## ilmenite-type ZnSnO3 (R-3)
DFT-PBE results
atomic volume: 12.1 Å^3/atom

## Ni12LiAl3 (P4/mmm, tetragonal)
PET-OMat-S (machine-learned potential) results
atomic volume: 11.1 Å^3/atom

## Ca3TaO4 (Pm-3m, cubic)
PET-OMat-S (machine-learned potential) results
atomic volume: 13.0 Å^3/atom

## perovskite-type ErRh3C
DFT-PBEsol results
atomic volume: 13.9 Å^3/atom